Task: estimate the MACE-MPA-0 (machine-learned potential) result for β-Nb2C (P-31m).
Answer: highest Γ-point phonon frequency of the simulation cell 566.3 cm⁻¹

Q: What does r²SCAN give for CsRbHBr (R3m)?
A: The highest Γ-point phonon frequency of the simulation cell is 529.9 cm⁻¹.

Q: What does SevenNet-l3i5+D3(BJ) (machine-learned potential) give for TlHTe (P-1, No. 2)?
A: The highest Γ-point phonon frequency of the simulation cell is 3978 cm⁻¹.

Q: What does r²SCAN give for BiGaCo2Nb2 (I-42d, No. 122)?
A: The highest Γ-point phonon frequency of the simulation cell is 287.8 cm⁻¹.

Task: estimate the PET-OMAD-S (machine-learned potential) result for AlWNb2 (P4/mmm, No. 123).
Answer: highest Γ-point phonon frequency of the simulation cell 316.4 cm⁻¹

Task: estimate the SevenNet-0 (machine-learned potential) result for MnIrMg4 (I422, No. 97).
Answer: highest Γ-point phonon frequency of the simulation cell 246.2 cm⁻¹

Q: What does PBEsol give for Mg3CdSe4 (P-43m)?
A: The highest Γ-point phonon frequency of the simulation cell is 298.0 cm⁻¹ and the formation energy referenced to the F-43m phases of MgSe and CdSe is 0.942 meV per atom.

Q: What does PBEsol give for scheelite-type VScO4?
A: The highest Γ-point phonon frequency of the simulation cell is 822.2 cm⁻¹.

Q: What does GFN1-xTB (tight binding) give for BP (P63/mmc, No. 194)?
A: The highest Γ-point phonon frequency of the simulation cell is 914.2 cm⁻¹.

Q: What does r²SCAN give for chalcopyrite AlLiTe2?
A: The highest Γ-point phonon frequency of the simulation cell is 337.9 cm⁻¹.

Q: What does LDA give for ZnCuRbSe2 (Cmme, No. 67)?
A: The highest Γ-point phonon frequency of the simulation cell is 322.9 cm⁻¹.

Task: estimate the r²SCAN result for SrMg2Sb2 (I4/mmm).
Answer: highest Γ-point phonon frequency of the simulation cell 315.8 cm⁻¹

Q: What does AM05 give for GeTe2 (I4/mcm)?
A: The highest Γ-point phonon frequency of the simulation cell is 158.6 cm⁻¹.

Q: What does SevenNet-l3i5 (machine-learned potential) give for LuScSe2O6F2 (Pm)?
A: The highest Γ-point phonon frequency of the simulation cell is 836.2 cm⁻¹.

Task: estimate the r²SCAN result for Mo3WO12 (Pm).
Answer: highest Γ-point phonon frequency of the simulation cell 1031 cm⁻¹

Task: estimate the r²SCAN result for Ge3P4 (P31c).
Answer: highest Γ-point phonon frequency of the simulation cell 406.0 cm⁻¹

Q: What does PET-OMat-S (machine-learned potential) give for GaInB2Sb4 (Amm2, No. 38)?
A: The highest Γ-point phonon frequency of the simulation cell is 482.5 cm⁻¹.

Task: estimate the SevenNet-0 (machine-learned potential) result for CsRbTeF4Br2 (I-4m2).
Answer: highest Γ-point phonon frequency of the simulation cell 416.3 cm⁻¹

Q: What does r2SCAN+D4 give for AgBSSe (I212121, No. 24)?
A: The highest Γ-point phonon frequency of the simulation cell is 664.0 cm⁻¹.

Q: What does r²SCAN give for CdZnSeTe (R3m, No. 160)?
A: The highest Γ-point phonon frequency of the simulation cell is 187.9 cm⁻¹.

Q: What does vdW-DF-C09 give for BaO4I2 (Ccce, No. 68) (remark: doubtful: it relaxed to a cell whose proportions differ from the given one's by over 8%)?
A: The highest Γ-point phonon frequency of the simulation cell is 648.8 cm⁻¹.

Q: What does r2SCAN+D4 give for ZnBeSe2 (I-42d, No. 122)?
A: The highest Γ-point phonon frequency of the simulation cell is 520.7 cm⁻¹.

Task: estimate the rVV10 result for MoWS4 (Cm, No. 8).
Answer: highest Γ-point phonon frequency of the simulation cell 430.3 cm⁻¹

Q: What does PET-OMat-S (machine-learned potential) give for PtLa2Si3 (Pmm2, No. 25)?
A: The highest Γ-point phonon frequency of the simulation cell is 398.4 cm⁻¹.